DFT results

According to HSE06, a Pd$_{Mg}$ center in magnesia (charge 0, spin 1, about Oh symmetry, nucleus: Mg with 6 O at 2.04 to 2.11 Å, 4.24 Å from the atom with the most spin, mean of 6 alike) has a C$_Q$(²⁵Mg) of -2.50 MHz, an electric field gradient asymmetry parameter of 0.00, a local spin population from Voronoi analysis of 0.007 electrons, a s-orbital spin population in the atom's PAW sphere of 0.002 electrons, a site-projected net spin of p character (PAW sphere) of 0.002 electrons and a d-orbital spin population in the atom's PAW sphere of 0.001 electrons.